Computed values

| Compound | Space group | Theory | Result |
|---|---|---|---|
| Ag3Al7 | #2 | r2SCAN meta-GGA | partial DOS of Ag 4d states at E_F per eV and Ag atom 0.063; partial DOS of Al 3p states at E_F per eV and Al atom 0.25 |
| Y2CoAuC | #123 | r2SCAN meta-GGA | partial DOS of Y 4d states at E_F per eV and Y atom 0.45; partial DOS of Co 3d states at E_F per eV and Co atom 0.52; partial DOS of Au 5d states at E_F per eV and Au atom 0.058; partial DOS of C 2p states at E_F per eV and C atom 0.096 |
| La3Ga2Si3 | #63 | r2SCAN meta-GGA | partial DOS of La 5d states at E_F per eV and La atom 0.63; partial DOS of La 4f states at E_F per eV and La atom 0.087; partial DOS of Ga 4s states at E_F per eV and Ga atom 0.050; partial DOS of Ga 4p states at E_F per eV and Ga atom 0.21; partial DOS of Si 3p states at E_F per eV and Si atom 0.19 |
| Ir2SnSi2 | I4/mmm | r2SCAN meta-GGA | partial DOS of Ir 5d states at E_F per eV and Ir atom 0.31; partial DOS of Sn 5s states at E_F per eV and Sn atom 0.13; partial DOS of Sn 5p states at E_F per eV and Sn atom 0.33; partial DOS of Si 3p states at E_F per eV and Si atom 0.14 |
| Am2O2Se | #164 | r2SCAN meta-GGA | partial DOS of Am 6d states at E_F per eV and Am atom 0.069; partial DOS of Am 5f states at E_F per eV and Am atom 1.07; partial DOS of O 2p states at E_F per eV and O atom 0.12; partial DOS of Se 4p states at E_F per eV and Se atom 0.21 |
| ScTi2Pd8 | #12 | r2SCAN meta-GGA | partial DOS of Sc 3d states at E_F per eV and Sc atom 0.53; partial DOS of Ti 3d states at E_F per eV and Ti atom 1.15; partial DOS of Pd 4d states at E_F per eV and Pd atom 0.21 |
| Rh2MnIn | #225 | r2SCAN meta-GGA | partial DOS of Rh 4d states at E_F per eV and Rh atom 0.44; partial DOS of Mn 3d states at E_F per eV and Mn atom 0.18; partial DOS of In 5s states at E_F per eV and In atom 0.032; partial DOS of In 5p states at E_F per eV and In atom 0.15 |
| Y2Au2Pb | P42/mnm | r2SCAN meta-GGA | partial DOS of Y 4d states at E_F per eV and Y atom 0.41; partial DOS of Au 5d states at E_F per eV and Au atom 0.030; partial DOS of Pb 6s states at E_F per eV and Pb atom 0.026; partial DOS of Pb 6p states at E_F per eV and Pb atom 0.21 |
| La8PdIn2 | #71 | r2SCAN meta-GGA | partial DOS of La 5d states at E_F per eV and La atom 1.17; partial DOS of La 4f states at E_F per eV and La atom 0.12; partial DOS of Pd 4d states at E_F per eV and Pd atom 0.20; partial DOS of In 5s states at E_F per eV and In atom 0.026; partial DOS of In 5p states at E_F per eV and In atom 0.19 |
| YHf2Ni9 | #166 | r2SCAN meta-GGA | partial DOS of Y 4d states at E_F per eV and Y atom 0.33; partial DOS of Hf 5d states at E_F per eV and Hf atom 0.42; partial DOS of Ni 3d states at E_F per eV and Ni atom 0.77 |
| ordered Ga0.625Al0.375 | #12 | r2SCAN meta-GGA | partial DOS of Ga 4s states at E_F per eV and Ga atom 0.12; partial DOS of Ga 4p states at E_F per eV and Ga atom 0.25; partial DOS of Al 3p states at E_F per eV and Al atom 0.23 |
| Mg4Au5Sn | #123 | r2SCAN meta-GGA | partial DOS of Au 5d states at E_F per eV and Au atom 0.050; partial DOS of Sn 5s states at E_F per eV and Sn atom 0.078; partial DOS of Sn 5p states at E_F per eV and Sn atom 0.41 |